Compound & Symmetry & System & Functional & Remark & Result \\
\hline
Li$_2$TlAsI$_6$ & R$\bar{3}$ & - & r²SCAN & - & m$_h$* (harmonic average over directions) 0.472 m0 \\
RhNbSe2Te2 & Pm & Cl substituting for Se (next to 2 Nb and 1 Rh), 1 in 8 & r²SCAN & doubtful: it includes the strain energy of another functional's geometry & substitution energy E$_{sub}$ -0.10 eV \\